| formula | symmetry | method | remark | net spin moment [μB per atom] |
|---|---|---|---|---|
| monoclinic Zr₂CuGe₂ | C2/m | r²SCAN | - | 0.00 |
| monoclinic Mn₅VO₈ | C2/m | r²SCAN+U | - | 0.29 |
| triclinic LiZr₅Te₁₀ | P1̄ | r²SCAN+rVV10 | - | 0.00 |
| PrPt3Cu2 | P6/mmm | r²SCAN | 4f moments left out | 0.00 |